DFT results

We ran HSE06 (relaxed in HSE06) on interstitial O in amorphous In-Zn-O with an In/Zn atomic ratio of 1/5 (at a site where it rests at charge 0 as a peroxide ion, with O bonded to Zn at 1.99 Å, In at 2.21 Å, and O bonded to Zn at 2.03 Å, In at 2.20 Å, In at 2.47 Å) (remark: a learned potential made the glass; not checked against measurements, and a related check on crystals missed; the RPA puts such levels lower in energy; one site in one model) and found that its transition level below conduction band (0/-2) is 0.73 eV.